When ordered Mg0.5Cd0.5B2C2 (#10) is calculated with HSE06@PBE, the calculated VBM–CBM gap is 1.05 eV.
When AlInNSb (#156) is calculated with PW91 (remark: doubtful), the mean Fermi velocity ⟨v_F⟩ is 4.470 10⁵ m/s.
We ran GGA-PBE on Sm2Cr15Ga2C3 (R-3m) and found that its formation enthalpy is -0.03 eV per atom.
When WVGe2Si2 (#123) ((001) biaxial strain, ε = -1%) is calculated with r²SCAN, the density of electronic states g(E) within roughly 0.2 eV on either side of the Fermi level is 0.318 states/eV per atom, the strain energy per atom is 3.756 meV atom⁻¹ and the mean biaxial stress (tension positive) is -4.246 GPa.
We ran LDA on MnFe3 (Cmmm) and found that its density of electronic states g(E) within roughly 0.2 eV on either side of the Fermi level is 1.624 states/eV per atom and its mean Fermi velocity ⟨v_F⟩ is 3.018 10⁵ m/s.
We ran RPBE on WNbTaC3 (#189) (remark: doubtful: it includes the strain energy of another functional's geometry) and found that its energy difference ΔE with respect to the P-6 ordered configuration is -0.574 meV atom⁻¹.
We ran PET-MAD-S 1.6 (machine-learned potential) on a sheet of PtS2 and found that its average in-plane Young's modulus of the sheet is 72.04 N/m.
Measurements on ZnTe (F-43m) find a band gap of 2.25 eV (zinc blende). We ran HSE06@PBE on ZnTe (F-43m) and found that its calculated VBM–CBM gap is 1.90 eV.